Computed values

We ran r2SCAN meta-GGA on Al3 Cu2 Sr1 [#63] and found that its rms electron velocity at the Fermi level is 5.95 10⁵ m/s, its ωp (E ∥ a) is 2.21 eV, its unscreened plasma frequency along b is 3.64 eV and its c-axis plasma frequency is 3.41 eV.